First-principles data

According to r²SCAN, hexagonal WCo5 (P-62m) has a W 5d PDOS at EF (states/eV/W atom) of 0.68 and a Co 3d PDOS at EF (states/eV/Co atom) of 0.91.